DFT results

Crystal, Space group, Case, Method, Remark, Electron affinity [eV], measured
MoWSe3Te, "P2/m, #10", "nanosheet, number of layers: 1", HSE06@PBE, doubtful, 3.1, -
Cd2SeTe, P3m1, "(11-20) surface, 4.4 Å film", PBE, -, 3.3, -
Ga2InAs3 (11-20) surface, "P3m1, #156", film thickness 6.3 Å, WC, -, 4.5, -
Li2ZnSi3, P3m1, "(11-20) surface, 4.1 Å film", PBEsol, -, 3.8, -
BN (boron nitride), "P-6m2, #187", "nanosheet, layer count 3", rev-vdW-DF2, "doubtful: differences from other cells or methods may come from unequal k-meshes, smearings or other settings", 1.6, "BN (cubic, F-43m): electron affinity -0.3 eV"
orthorhombic plumbous chloride (010) surface, -, film thickness 4.5 Å, PBEsol, -, 4.0, -
Zn2CdS2Se (100) surface, "Imm2, #44", film thickness 7.9 Å, PBEsol, -, 4.0, -
cinnabar-type mercury(II) telluride (10-10) surface, -, film thickness 11.0 Å, LDA, -, 4.3, HgTe (F-43m): electron affinity 5.5 eV
Ga5P2As3, Imm2, "(100) surface, 5.9 Å film", HSE06@PBE, -, 4.6, -
MgCaS2 (10-10) surface, "R-3m, #166", film thickness 6.7 Å, HSEsol, -, 3.0, -
zircon-type BNbO4 (110) surface, -, film thickness 4.4 Å, PBEsol, -, 5.4, -
ZnMgCl4, "P2/m, #10", "nanosheet, number of layers: 1", PBEsol+D3(BJ), -, 3.3, -
Ga3SbTe6, -, nanosheet, PW91, doubtful, 4.6, -
Mg3P2 (trimagnesium diphosphide), "P-3m1, #164", "(11-20)-oriented surface, film thickness 12.4 Å", r²SCAN, -, 3.0, -
wulfenite (lead molybdenum oxide), -, "(001)-oriented surface, film thickness 9.2 Å", HSE06@PBE, -, 3.9, -
Ge2Bi2Se5, P-3m1, "sheet, 1 layer", rev-vdW-DF2, -, 5.0, -
Al2In3P2As3 (010) surface, "Cm, #8", film thickness 4.1 Å, HSE06@PBE, -, 3.4, -
Pb6SSe5 (010) surface, "C2/m, #12", film thickness 19.7 Å, PBE, -, 4.2, -
zinc-blende CdTe, F-43m, "(110) surface, 4.6 Å film", revPBE, -, 3.0, CdTe (F-43m): electron affinity 4.5 eV (300 K)
MoSTe, "Cm, #8", "nanosheet, layer count 2", LDA, -, 4.2, -
Pb3SSeTe, P3m1, "(11-20) surface, 8.6 Å film", HSE06@PBE, -, 3.5, -
TiSeS, -, nanosheet, PBEsol, -, 5.8, -
AlP (aluminum monophosphide), -, nanosheet, revPBE+D3(BJ), -, 2.9, -
Ge (germanium), -, "(311)-oriented surface, 8.7 Å slab, dangling bonds saturated with H", PBEsol, -, 3.6, -